Computed values

Compound  Space group  Method  Formation energy from the elements [eV atom⁻¹]
SrWN3  P1  DFT (r2SCAN)  -0.82
O15S2Sb6  Ccc2, no. 37  DFT (r2SCAN)  -1.44
Bi2IO4Pr  P4/mmm, no. 123  DFT (r2SCAN)  -2.02
Br10CoY6  P-1, no. 2  r2SCAN+rVV10  -1.78
Ag2KPS4  I-42m, no. 121  DFT (r2SCAN)  -0.60
weberite-type La3O7Ta  Cmcm, no. 63  DFT (r2SCAN)  -3.64
Nb2O6Sn  R3m, no. 160  DFT (r2SCAN)  -2.56
RbIn5S8  C2/m  DFT (r2SCAN)  -0.89
AsBaGaO  P63mc, no. 186  DFT (r2SCAN)  -1.76
CaSc2Se4  P2/m, no. 10  r2SCAN+rVV10  -2.07
Ba3NaO6Ru  R-3c, no. 167  DFT (r2SCAN)  -2.36
AgNO5Te  Pbcn, no. 60  DFT (r2SCAN)  -0.59
TeZr2  Pnma, no. 62  DFT (r2SCAN)  -0.74
CoO6SbSr2  C2/m, no. 12  r2SCAN+U  -2.29
SrNbO2N  Ima2  DFT (r2SCAN)  -2.55
AgAl2CuSe4  I-42m, no. 121  DFT (r2SCAN)  -0.71